crystal; symmetry; system; theory; remark; result
AlLuSc₂O₆; P-6m2, #187; -; HSE; -; calculated energy band gap 5.3 eV
GaAl2As3; P3m1; -1% biaxial strain in the (11-20) plane; HSE06@PBE; -; calculated Eg^dir 1.861 eV
SrSnO3; Imma; -1.5% biaxial strain in the (001) plane; rigid-ion Morse (force field); without LO-TO splitting; highest-frequency Γ mode without LO–TO splitting 881 1/cm
Ge3Si5; Cm; -0.75% uniaxial strain along [100]; GFN1-xTB (tight binding); -; volume per atom 23 Å³/atom
ordered In₀.₂Al₀.₈P; R3m, #160; -; GGA-PBEsol; -; volume per atom 21 Å³/atom
GeSi7; P-43m; -; LDA; -; volume per atom 20 Å³/atom
Ca₃GeS; Pnma, #62; -; HSE; -; calculated energy band gap 1.1 eV
ordered Nb₀.₈Ta₀.₂N; I4/mmm, #139; -; r²SCAN; -; E_form -1.1 eV/atom
LuYTa2O8; C2; -; GGA-PBEsol; -; average distance from the Lu site to its 8 nearest neighbors 2.317 Å
dicesium trisulfide (Cs₂S₃); Cmc2₁, #36; (010) in-plane biaxial strain of +2%, no out-of-plane cell relaxation; GGA-PBEsol; without LO-TO splitting; highest-frequency Γ mode without LO–TO splitting 460 1/cm
NbGe; Fm-3m, #225; -; PET-MAD-S 1.6 (machine-learned potential); -; bulk modulus B 124 GPa
ordered Sr₀.₅Ba₀.₅TiO₃; P4/mmm, #123; (001) plane strained biaxially by +1%; rigid-ion Morse (force field); -; volume per atom 13 Å³/atom
Sn₂NiCa₂O₇; P-42₁m, #113; -; PBE+U; -; "lattice parameter along the a axis 8.195 Å; lattice constant c 5.575 Å"
LaAgI₄; Pmc2₁, #26; -; PET-MAD-S 1.6 (machine-learned potential); -; volume per atom 40 Å³/atom
NaFe2O3; P-3m1; -; r²SCAN; "not the ground state; doubtful"; "average DOS within approximately ±0.2 eV of the Fermi level 0.330 states/eV per atom; degree of spin polarisation around EF -100 %"
ordered InGa₀.₅Al₀.₅O₃; P-6m2, #187; (0001) plane strained biaxially by +0.5%; HSE06@PBE; -; calculated Eg^dir 3.724 eV